Calculated properties

Q: What does GGA-PBEsol give for CuLuSi [P6_3/mmc]?
A: The net moment is 0.00 μB per atom.

Q: What does r²SCAN give for InZn4Cu3Pd2 [P4/mmm]?
A: The net moment is 0.00 μB per atom.

Q: What does r2SCAN+rVV10 give for K5V3F20 [P-1]?
A: The net moment is 0.00 μB per atom.

Task: estimate the r2SCAN+rVV10 result for Ru6Sc7N2 [I4/mmm] (remark: the magnetic order is undecided).
Answer: net moment 0.00 μB per atom